DFT results

r2SCAN gives Ba₃ZnGe₂O₈ in P3̄m1 a nearest neighbours (Ge–O) of 1.72 Å, a nearest neighbours (Zn–O) of 2.14 Å and a nearest neighbours (Ba–O) of 2.48 Å.

r2SCAN predicts that Sr₂AuN in R3̄m has a mean electron effective mass of 0.26 m_e.